DFT results

Task: estimate the DFT (PBE) result for InLiO in P4/mmm (+1% biaxial strain in the (001) plane).
Answer: electronic DOS in a window of about ±0.2 eV centered on the Fermi energy 0.162 states/eV per atom, elastic strain energy 1.160 meV/atom and mean biaxial stress (tension positive) 1.291 GPa

Q: What does DFT (r2SCAN) give for B2 AuZn in Pm-3m?
A: The electronic DOS in a window of about ±0.2 eV centered on the Fermi energy is 0.223 states/eV per atom and the average Fermi velocity is 15.49 10⁵ m/s.

Task: estimate the DFT (PBEsol) result for AgAuGa2O4 in P-6m2 (remark: doubtful).
Answer: electronic DOS in a window of about ±0.2 eV centered on the Fermi energy 0.056 states/eV per atom

Task: estimate the DFT-LDA result for HgZn2Se3 in Immm.
Answer: electronic DOS in a window of about ±0.2 eV centered on the Fermi energy 0.335 states/eV per atom

Q: What does r2SCAN+SOC give for Hf2VTiSi4 in Pm?
A: The electronic DOS in a window of about ±0.2 eV centered on the Fermi energy is 0.437 states/eV per atom.

Q: What does DFT (PBEsol) give for TiRuNiSi2 in I-4m2?
A: The electronic DOS in a window of about ±0.2 eV centered on the Fermi energy is 0.603 states/eV per atom.

Task: estimate the rSCAN result for MnNbP2 in P-3m1 (at 3 GPa).
Answer: electronic DOS in a window of about ±0.2 eV centered on the Fermi energy 0.509 states/eV per atom, average Fermi velocity 3.729 10⁵ m/s, spin polarization near the Fermi level -28.06 % and largest atomic spin magnetic moment 2.575 μB

Q: What does DFT (PBE) give for ordered Hf0.4Zr0.6N in R-3m (-3% biaxial strain in the (0001) plane)?
A: The electronic DOS in a window of about ±0.2 eV centered on the Fermi energy is 0.327 states/eV per atom, the elastic strain energy is 31.98 meV/atom and the mean biaxial stress (tension positive) is -14.56 GPa.